{"formula": "Cu8Pt2Rh(001) surface", "sg": "#12", "case": "11.1 Å thick film", "xc": "vdW-DF-C09", "remark": "doubtful: it includes the strain energy of another functional's geometry", "surface formation energy [J/m^2]": 2.53}